DFT results

Within rev-vdW-DF2, a 2D slab of BiSbTe3 (No. 160) (2-layer-thick film) (remark: doubtful) is found to have an ionisation energy of 5.0 eV.
the La2CoAlO6(11-20) surface (No. 148) (d_slab = 10.7 Å) was studied in HSE06, where its ionisation energy equals 6.8 eV.
Within PBEsol, the Pb3CdS2Se2(11-20) surface (No. 166) (d_slab = 6.2 Å) is found to have an ionisation energy of 4.8 eV.
Within r²SCAN, the ordered In0.5Ga0.5P0.5Sb0.5(010) surface (No. 8) (d_slab = 8.5 Å) is found to have an ionisation energy of 5.1 eV.
Within HSE06, the InGa2As2Sb(100) surface (No. 119) (d_slab = 4.2 Å) is found to have an ionisation energy of 5.3 eV.
the HgZn2S2Se(11-20) surface (No. 160) (d_slab = 7.9 Å) was studied in HSE06, where its ionisation energy equals 6.2 eV.
Within HISS, the (111) surface of Mg8SiSn3 (Pm-3m) (3.8 Å film) is found to have an ionisation energy of 3.9 eV.
Within PBEsol, a neutral Br vacancy (next to 1 Ca and 2 Pb) in a sheet of Ca2PbBr6 (27-atom cell) (remark: doubtful) is found to have an ionisation energy of 4.8 eV.
the AgAlS2(010) surface (No. 33) (d_slab = 7.9 Å) was studied in mBEEF, where its ionisation energy equals 6.5 eV.
Within HSEsol, the (001) surface of Pb5S2Se3 (Immm) (10.6 Å film) is found to have an ionisation energy of 4.6 eV.
Within r²SCAN, the ZrO2(010) surface (No. 12) (d_slab = 7.4 Å) is found to have an ionisation energy of 6.5 eV.
the K2AuAgO4(010) surface (No. 38) (d_slab = 4.3 Å) was studied in r2SCAN+D3(BJ)-ATM, where its ionisation energy equals 3.8 eV.